Simulation summary

When CsRbLi₂BrCl₃ (space group Cm) is calculated with WC (remark: doubtful: it includes the strain energy of another functional's geometry), the energy of mixing from CsRbLi2Br4 and CsRbLi2Cl4 in the Amm2 structure is 7.798 meV/atom. When CsRbLi₂Br₂Cl₂ (space group Amm2) is calculated with MS1 (remark: doubtful: the cell and its end members may not have kept one structure), the energy of mixing from CsRbLi2Br4 and CsRbLi2Cl4 in the Amm2 structure is 19.72 meV/atom.